DFT results

Within DFT (r2SCAN), a (10-10) film of Ti3Pd3Ge2Si (about 11 Å thick (on the ordered crystal's own axes), with Sn for the outermost Ge) is found to have a density of states within about 0.2 eV of the Fermi level of 0.674 states/eV per atom, a spin polarisation near the Fermi level of 17.54 % and a largest spin moment on one atom of 1.038 μB.